First-principles data

Compound	Case	Functional	Remark	Result
non-crystalline Ga-Zn oxide of metal composition Ga:Zn = 1:1	O atom (bonded to 1 Ga and 2 Zn; to 1 Ga and 3 Zn without the defect; 3.14 Å from the defect) at an O vacancy (charge 0; the missing O was bonded to 1 Ga and 3 Zn; nearest metals Zn at 1.4 Å, Zn at 1.8 Å, Zn at 2.1 Å, Ga at 2.2 Å and Ga at 3.5 Å)	LAK on r²SCAN geometries	such values missed their lab check; a learned potential made the glass	¹⁷O quadrupolar coupling constant C_Q 3.70 MHz
amorphous In-Ga-Zn oxide (In:Ga:Zn = 3:1:1)	O atom (bonded to 1 In, 1 Ga and 2 Zn; 3.67 Å from the defect) at an O vacancy with one H 4.0 Å away (charge -1; as H on metal; the missing O was bonded to 2 In and 2 Zn; the metals nearest to the vacant site are Ga at 1.6 Å, In at 1.6 Å, Zn at 2.1 Å, Ga at 3.2 Å and Zn at 3.4 Å)	LAK on r²SCAN geometries	such values missed their lab check; a learned potential made the glass; it may ionize in a larger cell; metals trap two of the electrons, and in HSE06 such forms are almost never as stable as charge +1	¹⁷O quadrupolar coupling constant C_Q -2.41 MHz
amorphous-phase InGaZnO4	O atom (bonded to 1 In and 2 Ga; 2.81 Å from the defect) at an O vacancy with one H 2.6 Å away (charge -1; as H on metal; the missing O was bonded to 1 In, 1 Ga and 1 Zn; the metals nearest to the vacant site are In at 1.5 Å, Ga at 1.6 Å, Ga at 2.6 Å, Ga at 3.5 Å and Ga at 3.6 Å)	LAK on r²SCAN geometries	such values missed their lab check; a learned potential made the glass; the structure isn't a minimum in HSE06; metals trap two of the electrons, and in HSE06 such forms are almost never as stable as charge +1	¹⁷O quadrupolar coupling constant C_Q 3.17 MHz
non-crystalline Ga-Zn oxide of metal composition Ga:Zn = 5:1	O atom (bonded to 2 Ga and 2 Zn; 2.87 Å from the defect) at interstitial H (charge +1; as a hydroxyl; nearest metals Ga at 2.4 Å, Ga at 2.5 Å, Ga at 2.9 Å, Ga at 3.0 Å and Ga at 3.0 Å)	DFT-r2SCAN	such values missed their lab check; a learned potential made the glass; the sign means little, as η is near 1	¹⁷O quadrupolar coupling constant C_Q 2.16 MHz; quadrupolar asymmetry parameter ηQ 0.93